Al5Ga3B2As10 (R3m, No. 160) by PET-OMat-S (machine-learned potential) (remark: doubtful: the cell and its end members may not have kept one structure) → energy of mixing from Ga4BAs5 and Al4BAs5 in the R3m structure 0.801 meV/atom